{"formula": "CuRbPS₄", "sg": "I4/mcm, #140", "xc": "HSE", "computed band gap [eV]": 1.92}
{"formula": "CsCuSnF6", "sg": "P312", "xc": "HSE", "computed band gap [eV]": 2.39}
{"formula": "CuNi₂Fe₃P₆O₂₄", "sg": "R3, #146", "xc": "HSE", "computed band gap [eV]": 0.00}
{"formula": "AlInNi₂Co₂Mn₂", "sg": "P4̄m2, #115", "xc": "r²SCAN", "computed band gap [eV]": 0.00}
{"formula": "Hf3VTe8", "sg": "R-3m", "xc": "HSE", "computed band gap [eV]": 0.00}
{"formula": "SnGaPtCa", "sg": "Cmc2₁, #36", "xc": "r²SCAN", "computed band gap [eV]": 0.00}
{"formula": "Cs2AuBr7", "sg": "I4/mmm", "xc": "HSE", "computed band gap [eV]": 1.89}
{"formula": "YSm₂Rb₃Te₆", "sg": "C2/m, #12", "xc": "HSE", "remark": "4f levels left out", "computed band gap [eV]": 1.93}